La2Co8AlGa (space group Immm) was studied in PBEsol, where its energy relative to the composition-weighted average of LaCo4Al and LaCo4Ga in their Cmmm forms equals -0.177 meV per atom, its ν (Hill average) equals 0.319, its polycrystalline P-wave velocity equals 5.057 km s⁻¹, its polycrystalline shear wave velocity equals 2.610 km s⁻¹ and its ΘD (elastic) equals 357.8 K.